Calculated properties

According to r²SCAN, YGa2Bi [P4/mmm] has an interband imaginary permittivity ε″ at 3 eV of 13 and an interband imaginary permittivity ε″ at 5 eV of 6.7.
At the r²SCAN level, Ta3AsP6O24 [R3] shows a basal-plane hole effective mass of 7.2 m_e and a c-axis hole effective mass of 7.3 m_e.
According to r²SCAN, Ca3Ag [Cmcm] has an elastic modulus c11 of 33.9 GPa, an elastic modulus c12 of 21.4 GPa, an elastic modulus c13 of 21.0 GPa, an elastic modulus c22 of 34.2 GPa, an elastic modulus c23 of 15.4 GPa and an elastic modulus c33 of 32.3 GPa.
At the r2SCAN+rVV10 level, Sr3ScSb3 [P21/c] shows an EFG tensor eigenvalue V_zz for Sc of 2.84 ×10²¹ V/m², an electric field gradient asymmetry η at the scandium nucleus of 0.26, a magnitude of e²qQ/h at the Sc site of 15.1 MHz and a position of the highest-frequency peak in the scandium NQR spectrum of 3.22 MHz.